Computed values

[r2SCAN on HSE06 geometries] low quartz (silicon(IV) oxide), substitutional Cr impurity at the Si site (CrSi), charge -1, spin 3/2, about C2 symmetry, nucleus: O with 1 Si at 1.58 Å and 1 Cr at 1.83 Å, 1.83 Å from the atom with the most spin, mean of 2 alike: eQV_zz/h at the ¹⁷O nucleus = -3.86 MHz, Voronoi atomic spin population ρ = 0.053 electrons